DFT results

Compound, Symmetry, Functional, Computed energy gap [eV]
ordered Ga0.4Al0.6Bi, "I-4m2, No. 119", HSE06, 0.00
MoMg2O5, "Cmcm, No. 63", HSE06, 3.11
Ir3Mn, "P2/m, No. 10", r²SCAN, 0.00
SnZn2SiSbP3, "P1, No. 1", LDA, 0.73